Simulation summary

aqueous cleavage of the Si-O bond of Si(OH)3-OB(OH)3⁻ (a cluster model of borosilicate glass) by F⁻ with NH4⁺, associative reaction path, 1 M etchant as a preformed complex, 3 added explicit waters by PBE0-D3(BJ)/SMD//B3LYP-D4 (remark: this method missed its lab check; the change with temperature is unreliable) -> log10(k_Eyring/s⁻¹) per bond at 80 °C with 1 mol/L pre-associated etchant 3.7
Ta [Im-3m, cubic], Zr randomly substituted for Ta, 12.0 defects per 100 lattice sites, static lattice, directionally averaged by PBEsol + Kubo-Greenwood (remark: spin-orbit coupling, which is left out, would probably raise it) -> ρ0 10.5 μΩ-cm, specific residual resistivity of the defects ρ0/c 0.88 μΩ cm per % of sites
a-InGaZnO (In:Ga:Zn = 2:1:2), H atom (of a hydroxyl; nearest O at 0.980 and 2.50 Å; its O has Zn at 2.00 Å (which has 4 O), Zn at 2.05 Å (4 O), Zn at 2.06 Å (4 O)) at interstitial H (charge -1; as a hydroxyl; nearest metals Zn at 2.3 Å, Zn at 2.4 Å, In at 2.4 Å, Zn at 2.5 Å and Ga at 3.3 Å) by LAK on r2SCAN geometries (remark: such values missed their lab check, which had only other elements; a learned potential made the glass; it may ionize in a larger cell; metals trap two of the electrons, and in HSE06 such forms are almost never as stable as charge +1) -> C_Q(²H) 0.262 MHz, asymmetry parameter of the nuclear quadrupole interaction 0.02
AlIr [Pm-3m, cubic], freestanding [111]-oriented nanowire, 2 nm in diameter,, 122-atom Al61Ir61 repeat unit, axial transport at 300 K by DFT (r2SCAN) (remark: not checked against measurements) -> ballistic Landauer conductance at μ − EF = -0.2 eV 7.58 G₀, ballistic Landauer conductance at μ − EF = -0.1 eV 8.07 G₀, ballistic Landauer conductance at μ − EF = +0.1 eV 12.6 G₀, ballistic Landauer conductance at μ − EF = +0.2 eV 15.4 G₀
MgO [Fm-3m, cubic], Mg-site Re, total spin moment of 1 μB in the 0 charge state and 0 μB in the -1 charge state by DFT (r2SCAN) (remark: such barriers missed their lab check, and real ones can be far lower) -> classical electron capture barrier at charge 0 from the configuration coordinate diagram 0.01 eV, nonradiative electron capture barrier in the Marcus approximation, charge state 0 before capture 0.01 eV
Mg at the hcp Ru Σ13 (31-40)[0001] symmetric tilt boundary, optimal segregation site, A = 0.83 nm² per solute atom by DFT (r2SCAN) -> distance between the magnesium solute and its closest ruthenium neighbor 2.69 Å, q_Bader of the Mg solute 1.61 e, Voronoi volume of the Mg solute 16.6 Å^3
hexagonal GaN, Ga-site Fe complexed with H at an interstitial site, spin magnetic moments of 5 and 4 μB in charge states +1 and 0, respectively, metastable in charge state +1 by HISS (remark: such values missed their lab check) -> energy released on relaxing charge state +1 from the equilibrium geometry of charge state 0 to its own 0.72 eV, energy released on relaxing charge state 0 from the equilibrium geometry of charge state +1 to its own 1.34 eV
wet-etch step in which aqueous F⁻ breaks the Nb-N bond of NbO(OH)2-NHNbO(OH)2 (a surface cluster model of surface-oxidized niobium nitride), 3 added explicit waters, c(etchant) = 1 mol/L, via initial addition of the new group to the metal by ωB97M-V/SMD//B3LYP-D4 (remark: this method missed its lab check; the metal has fewer neighbors than in many solids, so may react far more easily than its film; the metal may hold too few waters; ωB97M-V's barriers on metals are below measured ones; forms with a further bridge, which can be much lower, were left out) -> largest free energy barrier at 25 °C measured from the reactants or any preceding minimum 24.5 kJ mol⁻¹, log10 of the per-bond transition state theory rate in s⁻¹ at 25 °C in 1 M etchant 8.5
gas-phase abstraction Rh(EtCp)(cod) + CH3 → Rh(cyclo[CH2CH2CHCHCH2CHCHCH])(EtCp) + CH4, cod: 1,5-cyclooctadiene by PBE0-D3(BJ)//ωB97X-D3(BJ) (remark: the same calculation in ωB97M-V missed its lab check on activation energies) -> ΔH‡ (298 K, doublet path, vs. separated reactants) 17.3 kJ mol⁻¹
gaseous In(iPr)2, name: diisopropylindium by CCSD(T)//ωB97X-D3(BJ) (remark: not checked against measurements) -> vertical IE 6.34 eV, adiabatic ionization potential 5.58 eV, EA_v 0.97 eV, adiabatic electron affinity 1.43 eV, anion VDE 1.64 eV
α-cristobalite SiO2(101) with 4.9 single silanols per nm², band of the O-H stretch of OH bonded to Hf (the 3rd highest in wavenumber of 3 such; one mode per cell) at the reacting site before the step Hf-O-H* + Ti(OMe)4 → Hf-O-Ti(OMe)3* + MeOH (earlier: HfCl4 binds at O-H and loses Cl as HCl, then H2O replaces the grafted group's Cl with OH, releasing HCl (three times)), 1.6 nm² cell by r2SCAN+rVV10 -> average length of the stretching bonds 0.962 Å, Cartesian IFC between the bonded atoms in the bond direction 49.6 eV/Å²
amorphous InGaZnO4 surface with 6.9 OH groups per square nanometer, reaction O-H* + SiHCl3 → O-SiHCl2* + HCl (first ligand exchange), A_cell = 1.16 nm² by HSE06-D3(BJ)//r2SCAN+rVV10 (remark: r2SCAN+rVV10 missed its lab check on barriers; a higher saddle may lie on the way; one patch of a glass that a learned potential made) -> barrier height measured from the separated reactants -0.42 eV, reverse barrier from the adsorbed products 0.86 eV
the aqueous half-reaction [CuF(H2O)5]²⁺ + e⁻ ⇌ [CuF(H2O)5]⁺ by r2SCAN-D4/SMD//B3LYP-D4 with no outer waters and a literature proton hydration energy (remark: the same calculation in ωB97M-V/SMD missed its lab check; the method's mean absolute error on like measurements is 0.26 V) -> standard half-cell reduction potential versus SHE 2.28 V
bixbyite In2O3 [Ia-3], Mg on In's site next to a vacancy of In, on the In site with 6 O neighbours at a mean 2.18 Å and the In site with 6 O neighbours at a mean 2.19 Å, net spin 3 μB at charge +1 and 2 μB at charge 0 by HISS (remark: the same atoms are lower as another defect; such barriers missed their lab check, and real ones can be far lower) -> nonradiative electron capture barrier in the Marcus approximation, charge state +1 before capture 0.24 eV
NV2 [P-31m, trigonal], Ta diffusion via vacancies, replacing vanadium, with a vanadium-site vacancy as its partner by PBEsol on r2SCAN geometries (remark: not checked against measurements) -> solute–vacancy binding energy (positive = attractive) 0.21 eV
gaseous AlCl2(NMe3), name: dichloro(trimethylamine)aluminium by G0W0@ωB97X-D3(BJ)//ωB97X-D3(BJ) (remark: not checked against measurements) -> binding energy of occupied level 1, counted from the highest, with levels of like energy grouped 7.3 eV, binding energy of occupied level 2, counted from the highest, with levels of like energy grouped 10.9 eV, binding energy of occupied level 3, counted from the highest, with levels of like energy grouped 11.1 eV, binding energy of occupied level 4, counted from the highest, with levels of like energy grouped 11.2 eV, binding energy of occupied level 5, counted from the highest, with levels of like energy grouped 11.5 eV, binding energy of occupied level 6, counted from the highest, with levels of like energy grouped 12.1 eV
bare r-TiO2(110) (rutile phase), surface O atom (bonded to H and 2 Ti; level with the adsorbate-free surface's top heavy atom) beside reacted acetic acid (split into C2H3O2 (on Ti) and H (on O)), adsorbed at a surface density of 0.87 × 10¹⁴ per cm² by r2SCAN on r2SCAN+rVV10 geometries (remark: other products may be lower) -> Bader charge on O in the ground state -1.26 e, q_Bader(O) with the core hole (hole charge included) -0.79 e
HfO2 [Pca21, orthorhombic], O-site F complexed with Hf-site Y, charge +1, spin 1/2, on the O site with 3 Hf at a mean 2.10 Å, about C1 symmetry, nucleus: F with 2 Hf at 2.18 to 2.23 Å, 1 Y at 2.20 Å and 1 O at 2.40 Å, part of the defect, 3.16 Å from the atom with the most spin by hybrid DFT (HSE06) (remark: the electron may be partly the host's own) -> site spin magnetisation (Voronoi-cell integration) -0.001 electrons
HfZrO4 [Pc], Al on Zr's site next to interstitial H, polar orthorhombic phase, Hf and Zr in alternate (001) planes, charge +1, spin 1/2, about C1 symmetry, nucleus: O with 1 H at 0.98 Å, 1 Al at 1.93 Å, 1 Hf at 2.37 Å and 1 Zr at 2.61 Å, 2.76 Å from the atom with the most spin by hybrid DFT (HSE06) (remark: a lower, rearranged state exists) -> p-projected spin magnetization within the atom's PAW sphere 0.016 electrons
4H-CSi, Si-site Ti complexed with O at an interstitial site, 4H polytype, charge +1, spin 1/2, on the quasi-cubic site of Si, about Cs symmetry, nucleus: C with 1 O at 1.37 Å, 2 Si at 1.84 Å and 1 Ti at 2.35 Å, with the most spin by PBEsol on HSE06 geometries -> A_iso(¹³C) 35.8 MHz, ¹³C anisotropic hyperfine parameter b (A∥ = a + 2b) 40.3 MHz, site spin magnetisation (Voronoi-cell integration) 0.406 electrons
gaseous SnF4(OH2), name: aquatetrafluorotin by binary-encounter-Bethe (BEB) theory on G0W0 levels//ωB97X-D3(BJ) (remark: not checked against measurements) -> Maxwellian EII rate coefficient at kT_e = 2 eV 2.9e-17 m³/s, Maxwellian EII rate coefficient at kT_e = 3 eV 4.9e-16 m³/s, Maxwellian EII rate coefficient at kT_e = 5 eV 5.6e-15 m³/s, Maxwellian EII rate coefficient at kT_e = 10 eV 4.4e-14 m³/s
trigonal Te [P3121, trigonal], N at an interstitial site by DD-RSH-CAM (remark: an unsure finite-size correction; a lower state may be missing; spin-orbit coupling matters here, and is left out; this method missed its lab check) -> (0/-) level's depth below the conduction band minimum 0.23 eV
gas-phase dissociative ionization e⁻ + Y(OH)(OEt)2 → Y(OH)(OEt)⁺ + OEt + 2 e⁻ by B2GP-PLYP-D3(BJ)//ωB97X-D3(BJ) (remark: not checked against measurements; a structure keeps a stray imaginary mode) -> thermodynamic threshold energy at 0 K 10.26 eV
wurtzite AlN [P63mc], B on Al's site next to a vacancy of N, charge +2, spin 1/2, about Cs symmetry, nucleus: N with 4 Al at 1.85 to 1.92 Å, 1.85 Å from the atom with the most spin, mean of 2 alike by r2SCAN on HSE06 geometries (remark: in a test radical the isotropic part was over 25% off the all-electron value) -> isotropic ¹⁴N hfcc 6.99 MHz, ¹⁴N anisotropic hyperfine constant b (A∥ = a + 2b) 1.67 MHz